Calculated properties

r2SCAN gives LuYGa6 (space group P63/mmc) a shear modulus of elasticity of 51 GPa and an elastic modulus of 126 GPa.

r2SCAN predicts that Zr3Cu4Si4 (space group #71) has a shear modulus of elasticity of 93 GPa and an elastic modulus of 233 GPa.

r2SCAN predicts that Ti2GaSb3 (space group #115) has a shear modulus of elasticity of 73 GPa and an elastic modulus of 175 GPa.

r2SCAN predicts that Hf2Zr2N3 (space group C2/m) has a shear modulus of elasticity of 118 GPa and an elastic modulus of 300 GPa.

r2SCAN predicts that CuMn4GaS8 (space group #216) has a shear modulus of elasticity of 27 GPa and an elastic modulus of 72 GPa.

PBEsol gives PdPt4 (space group #71) a shear modulus of elasticity of 65 GPa and an elastic modulus of 181 GPa.

r2SCAN predicts that Y2CuTe (space group #63) has a shear modulus of elasticity of 33 GPa and an elastic modulus of 84 GPa.

r2SCAN gives K2SrP4O12 (space group #82) a shear modulus of elasticity of 24 GPa and an elastic modulus of 55 GPa.

r2SCAN+rVV10 gives Mg4Te3Se (space group #115) a shear modulus of elasticity of 14 GPa and an elastic modulus of 37 GPa.

r2SCAN predicts that TiTa3 (space group #71) has a shear modulus of elasticity of 46 GPa and an elastic modulus of 126 GPa.

r2SCAN+rVV10 gives PbSbO2Cl (space group Cmcm) a shear modulus of elasticity of 29 GPa and an elastic modulus of 75 GPa.

r2SCAN gives MnCoAl2 (space group #139) a shear modulus of elasticity of 84 GPa and an elastic modulus of 210 GPa.